According to DFT (PBEsol), NiHf₆Ge₂ (No. 189) (+1% [0001] uniaxial strain, lateral dimensions fixed) has a mean density of states in a window of roughly ±0.2 eV centred on EF of 0.932 states/eV per atom, an energy difference ΔE with respect to the unstrained lattice of 1.082 meV/atom and a σ (uniaxial, tension positive) of 1.731 GPa. According to DFT (LDA), ZrHf₂S₄Te₂ (No. 156) has a mean density of states in a window of roughly ±0.2 eV centred on EF of 0.269 states/eV per atom. At the DFT (r2SCAN) level, Ag₃ZrSc₂ (No. 123) (keeping the Sc₂ZrPd₃ lattice) shows a mean density of states in a window of roughly ±0.2 eV centred on EF of 0.879 states/eV per atom, an intraband plasma frequency ωp (isotropic average) of 4.884 eV, a ħω_p,ab of 5.119 eV, a Drude plasma frequency for light polarized along c of 4.378 eV, a ρ × λ (directional average) of 9.203 10⁻¹⁶ Ω m² and a basal-plane ρλ of 8.360 10⁻¹⁶ Ω m². According to DFT (r2SCAN), CuPd₂Mg (No. 225) has a mean density of states in a window of roughly ±0.2 eV centred on EF of 0.172 states/eV per atom, a mean Fermi velocity ⟨vF⟩ of 10.09 10⁵ m/s, an intraband plasma frequency ωp (isotropic average) of 5.749 eV and a ρ × λ (directional average) of 15.31 10⁻¹⁶ Ω m². According to DFT (r2SCAN), ZnPtBa₂ (No. 38) (keeping the Sr₂PtZn lattice) has a mean density of states in a window of roughly ±0.2 eV centred on EF of 0.771 states/eV per atom, a mean Fermi velocity ⟨vF⟩ of 3.489 10⁵ m/s, an intraband plasma frequency ωp (isotropic average) of 3.504 eV and a ρ × λ (directional average) of 17.76 10⁻¹⁶ Ω m². According to hybrid DFT (HSE06), AlB2-type YSi₂ (+1.6% [0001] uniaxial strain, lateral dimensions fixed) has a mean density of states in a window of roughly ±0.2 eV centred on EF of 0.598 states/eV per atom, a mean Fermi velocity ⟨vF⟩ of 6.590 10⁵ m/s, an energy difference ΔE with respect to the unstrained lattice of 2.231 meV/atom and a σ (uniaxial, tension positive) of 1.845 GPa. According to DFT (r2SCAN), Sn₂AsS (No. 166) has a mean density of states in a window of roughly ±0.2 eV centred on EF of 0.474 states/eV per atom. At the DFT (r2SCAN) level, ordered ZnS₀.₇₅Se₀.₂₅ (No. 139) shows a mean density of states in a window of roughly ±0.2 eV centred on EF of 0.168 states/eV per atom.